DFT results

We ran HSE06 on S on Si's site near the interface of pseudomorphic Si0.75Ge0.25 on Si(001) (3.3 Å into the Si0.75Ge0.25 from interface 1) (remark: one site in one model; this method missed its lab check) and found that its E_t − E_v (+2/+1), Si₀.₇₅Ge₀.₂₅ is 0.22 eV and its E_t − E_v (+1/0), Si₀.₇₅Ge₀.₂₅ is 0.71 eV.

We ran r²SCAN ΔSCF on r²SCAN+rVV10 geometries on a Cl atom (bonded to 3 Pt of the surface) of the adsorbed product of the step BCl3 → BCl2* + Cl* on pristine platinum (111) substrate (coverage 0.94 per nm²) (remark: its lab check passed, but had no case like this; the program warned about the relaxation's electronic state; the product may have lower forms) and found that its BE(Cl 2p3/2) relative to the Fermi edge with single-line experimental calibration is 198.44 eV.

When the oxidative attack of H₂O₂ on the Ge–Si bond of the GeH₂(SiH₃)–SiH₃ cluster model of SiGe in water (4 further explicit waters, etchant at 1 mol/L, multistep oxidation) is calculated with LC-ωPBE-D3(BJ)/SMD//B3LYP-D4 (remark: this method missed its lab check; ωB97M-V's barriers for Ge and SiGe are far above those from measured etch rates), the free energy of activation ΔG_act (25 °C, max. rise from reactants or any prior minimum) is 134.1 kJ/mol and the log10(k_Eyring/s⁻¹) per bond at 25 °C with 1 mol/L etchant is -10.7.

We ran transition-state theory on HSE06-D3(BJ)//r²SCAN+rVV10 on the reaction O-H* + AsCl3 → O-AsCl2* + HCl (first ligand exchange) on hydroxylated m-HfO₂(1̄11) slab carrying 2.3 terminal OH and 2.3 bridging OH groups per square nanometre (1.31 nm² cell) (remark: r2SCAN+rVV10 missed its lab check on barriers; the products lie above the transition state; the reference surface relaxed to a lower form; the surface rearranged as it relaxed) and found that its log10(k/s⁻¹) from the adsorbed state at 100 °C is 7.2, its log10(k/s⁻¹) from the adsorbed state at 200 °C is 8.3, its log10(k/s⁻¹) from the adsorbed state at 300 °C is 9.0 and its log10(k/s⁻¹) from the adsorbed state at 400 °C is 9.5.

We ran r2SCAN on an In atom (bonded to 6 O; 3.60 Å from the defect) at an O vacancy holding one H (charge -1; as H on metal; the missing O was bonded to 2 In and 2 Zn; nearest metals Zn at 1.5 Å, In at 1.7 Å, Zn at 2.1 Å, In at 2.5 Å and In at 3.5 Å) in amorphous InGaZnO_x (In/Ga/Zn molar ratio 2/1/3) (remark: such values missed their lab check, which had only other elements; a learned potential made the glass; it may ionize in a larger cell; metals trap two of the electrons, and in HSE06 such forms are almost never as stable as charge +1) and found that its ¹¹⁵In quadrupolar coupling constant C_Q is 168 MHz and its EFG asymmetry parameter η is 0.58.

When a shorted MIM structure with ruthenium-terminated RuAl(001) plates and a (001)-oriented P4mm KNbO₃ insulator (16 cation planes thick, ending in NbO2 below and KO above, CsCl-type RuAl strained to fit the film, abrupt single-domain model, polarized away from the top interface, planes counted from the interface that the polarization points away from) is calculated with r²SCAN+rVV10 (remark: not checked against measurements; the electrode is strained by up to 5.8%), the layer-resolved density of states at E_F for cation layer 7 is 4.7e-05 per eV per cation, the layer-resolved density of states at E_F for cation layer 8 is 0.0041 per eV per cation, the layer-resolved density of states at E_F for cation layer 9 is 0.00019 per eV per cation, the layer-resolved density of states at E_F for cation layer 10 is 0.021 per eV per cation, the layer-resolved density of states at E_F for cation layer 11 is 0.00071 per eV per cation and the layer-resolved density of states at E_F for cation layer 12 is 0.074 per eV per cation.

We ran PBEsol on HSE06 geometries on Mg on Si's site next to N on C's site in 4H-SiC (space group P63mc) (4H polytype, charge 0, spin 1/2, on the hexagonal site of C and the quasi-cubic site of Si, about C1 symmetry, nucleus: Si with 4 C at 1.85 to 1.88 Å, 1.85 Å from the atom with the most spin, mean of 2 alike) and found that its ∫(ρ↑ − ρ↓) dV over the atom's Voronoi cell is 0.009 electrons.

When NiCp2 adsorbed on bare RuAl(110) (coverage 1.00 per nm², intact) is calculated with rev-vdW-DF2 (remark: the same calculation in r2SCAN+rVV10 missed its lab check; partly dissociated, with a bond stretched by over 18%), the binding energy to the surface (negative if bound) is -3.54 eV.

We ran optB88-vdW//rev-vdW-DF2 on Rh(cod)Cp adsorbed on Rh(211) precovered with 7.3 CO per nm² (1.78 nm² cell, cod: 1,5-cyclooctadiene) (remark: the same calculation in rev-vdW-DF2 missed its lab check on clean surfaces) and found that its formation energy (against Rh(cod)Cp(g)) is -2.03 eV and its change in E_ads with respect to the pristine surface (positive = less strongly bound) is 1.04 eV.

When an O atom (bonded to 2 In and 1 Ga at 1.84 to 2.18 Å) in amorphous In-Ga mixed oxide with a molar In-to-Ga ratio of 2:1 (defect-free, quenched sample 6) is calculated with HSE06 on r²SCAN geometries (remark: such values missed their lab check; a learned potential made the glass; the sign means little, as η is near 1), the nuclear quadrupole coupling constant C_Q of ¹⁷O is -4.06 MHz.

We ran harmonic transition-state theory on optB88-vdW//rev-vdW-DF2 on the step H₂O* → OH* + H* on hfac-precovered Ir(211) (1.6 hfac/nm²) (1.82 nm² cell, hfac: hexafluoroacetylacetonate) (remark: the same calculation in rev-vdW-DF2 missed its lab check on clean surfaces' barriers) and found that its log10 k_f(200 °C) in s⁻¹ is 5.6, its log10 k_f(300 °C) in s⁻¹ is 7.0, its log10 k_f(400 °C) in s⁻¹ is 8.0 and its log10 of the reverse rate coefficient in s⁻¹ per surface site at 300 °C, for unit coverages of the reacting species is 2.6.

We ran RPBE//rev-vdW-DF2 on the reaction CH3CH(CH2)NH2* → CH2CH(CH2)NH2* + H* on Al-terminated NiAl(100) (remark: not checked against measurements) and found that its reaction energy relative to isolated adsorbed species, without coadsorbate interactions is -0.12 eV.